Calculated properties

Task: estimate the optB88-vdW//r2SCAN+rVV10 result for the reaction [C6H4N3]H* + HfCp(NMe2)3 → [C6H4N3]Hf(C5H5)(NMe2)2* + HNMe2 (HfCp(NMe2)3 = (cyclopentadienyl)tris(dimethylamido)hafnium) at a full inhibitor layer of benzotriazole (bound by benzotriazole → C6H5N3*; 2.0 per nm²) on bare tungsten(110) (1.48 nm² cell) (remark: not checked against measurements; a spectator ligand has slipped on or left its metal; from a constrained structure, not a true saddle).
Answer: ETS relative to the separated reactants -0.06 eV and reaction barrier from the adsorbed state 1.28 eV

Q: What does HSE06-D3(BJ)//r2SCAN+rVV10 give for the reaction O-Mo(NtBu)2(NMe2)* + H → O-Mo(NtBu)2* + HNMe2 (ligand's removal by a hydrogen atom; following O-H* + Mo(NtBu)2(NMe2)2 → O-Mo(NtBu)2(NMe2)* + HNMe2; the grafted Mo is bonded to one O of the surface) on α-cristobalite SiO2(101) surface with a single-silanol density of 4.9 nm⁻² (1.63 nm² cell) (remark: not checked against measurements)?
A: The ETS relative to separated reactants is -0.55 eV, the reverse reaction barrier relative to the adsorbed product state is 1.65 eV and the overall barrier height, largest energy difference between any state and a later, higher one, counting desorption is 1.47 eV.